First-principles data

HSE06-D3(BJ)//r²SCAN+rVV10 gives the reaction O-H* + ZrCl4 → O-ZrCl3* + HCl at a full inhibitor layer of aniline (bound by aniline + OH* → C6H6N* + H2O; 4.2 per nm²), less one molecule per cell, on amorphous HfO2 surface bearing 6.7 OH groups per nm² (lateral cell area: 1.19 nm²) (remark: not checked against measurements; one patch of a glass that a learned potential made) a ΔE‡ relative to the separated reactants of -0.65 eV, a reaction barrier from the adsorbed state of 1.30 eV, a ΔETS, inhibited minus uninhibited surface, each at its best site of 1.21 eV, an adsorbed-product state energy with respect to the isolated reactants of -0.91 eV and a reaction energy from the separated reactants to the separated products of -1.20 eV.

HSE06-D3(BJ)//r²SCAN+rVV10 predicts that the reaction O-[C3H9Si]* + NiCp2 → O-Ni(C5H5)* + [C3H9Si]C5H5 (NiCp2 = bis(cyclopentadienyl)nickel) at a full inhibitor layer of (dimethylamino)trimethylsilane (bound by SiMe3(NMe2) + H* → SiC3H9* + C2H7N; 2.8 per nm²), less one molecule per cell, on amorphous SiO2 surface bearing 4.1 OH groups per nm² (lateral cell area: 1.45 nm²) (remark: not checked against measurements; a higher saddle may lie on the way; an unconfirmed saddle; one patch of a glass that a learned potential made; the slab has a lower form) has a ΔE‡ relative to the separated reactants of 2.92 eV and a reaction barrier from the adsorbed state of 3.68 eV.

RPBE//r²SCAN+rVV10 predicts that the reaction MoO2(acac)2 → MoO(acac)2* + O* (MoO2(acac)2 = bis(acetylacetonato)dioxomolybdenum) on bare ruthenium(0001) (lateral cell area: 1.57 nm²) (remark: r2SCAN+rVV10 missed its lab check on barriers; an unconfirmed saddle) has a ΔE‡ relative to the separated reactants of 0.39 eV.

rev-vdW-DF2//r²SCAN+rVV10 gives the reaction [C4H9S]* + Ru(PhEt)(Et-chd) → [C4H9S]Ru(PhEt)* + Et-chd (Ru(PhEt)(Et-chd) = (1-ethyl-1,4-cyclohexadiene)(ethylbenzene)ruthenium) at a full inhibitor layer of butanethiol (bound by BuSH → C4H9S* + ½ H2; 6.1 per nm²), less one molecule per cell, on bare Cu(111) (1.48 nm² cell) (remark: not checked against measurements; from a constrained structure, not a true saddle; its electronic state is in doubt) a ΔE‡ relative to the separated reactants of 3.63 eV and a reaction barrier from the adsorbed state of 4.23 eV.

optB88-vdW//r²SCAN+rVV10 gives the reaction [C4H9S]* + TiBr4 → Br* + [C4H9S]TiBr3 at a full inhibitor layer of butanethiol (bound by BuSH → C4H9S* + ½ H2; 5.6 per nm²) on clean (100) surface of TiN (lateral cell area: 1.78 nm²) (remark: not checked against measurements; a higher saddle may lie on the way; from a constrained structure, not a true saddle; the reference layer relaxed to a lower form; the top may be a constrained point on the way into the layer) a ΔE‡ relative to the separated reactants of 2.48 eV.

rev-vdW-DF2//r²SCAN+rVV10 predicts that the reaction [C3H4F3S]* + MoCl5 → Cl* + [C3H4F3S]MoCl4* at a full inhibitor layer of CF3C2H4SH (bound by CF3C2H4SH → C3H4SF3* + ½ H2; 6.1 per nm²), less one molecule per cell, on bare W(110) (1.48 nm² cell) (remark: not checked against measurements; the reference layer relaxed to a lower form; the top may be a constrained point on the way into the layer) has a ΔE‡ relative to the separated reactants of 1.00 eV.

rev-vdW-DF2//r²SCAN+rVV10 predicts that the reaction Ru(EtCp)2 → Ru(EtCp)* + EtCp* (Ru(EtCp)2 = bis(ethylcyclopentadienyl)ruthenium) at a full inhibitor layer of butanethiol (bound by BuSH → C4H9S* + ½ H2; 7.0 per nm²), less one molecule per cell, on bare Rh(111) (0.99 nm² cell) (remark: not checked against measurements; a surface atom is drawn up, over an unknown barrier; from a constrained structure, not a true saddle; its electronic state is in doubt; r2SCAN+rVV10's magnetism here may be an artefact; the reference layer relaxed to a lower form) has a ΔE‡ relative to the separated reactants of 5.08 eV, a reaction barrier from the adsorbed state of 5.71 eV and a ΔETS, inhibited minus uninhibited surface, each at its best site of 7.17 eV.

rev-vdW-DF2//r²SCAN+rVV10 gives the reaction O-H* + InMe3 → O-InMe2* + CH4 (InMe3 = trimethylindium) at a full inhibitor layer of (dimethylamino)trimethylsilane (bound by SiMe3(NMe2) + H* → SiC3H9* + C2H7N; 2.7 per nm²), less one molecule per cell, on amorphous Al2O3 surface bearing 7.2 OH groups per nm² (lateral cell area: 1.11 nm²) (remark: not checked against measurements; one patch of a glass that a learned potential made; the slab has a lower form) a ΔE‡ relative to the separated reactants of -0.29 eV, a reaction barrier from the adsorbed state of 0.79 eV, a ΔETS, inhibited minus uninhibited surface, each at its best site of 0.40 eV, an adsorbed-product state energy with respect to the isolated reactants of -2.14 eV and a reaction energy from the separated reactants to the separated products of -1.85 eV.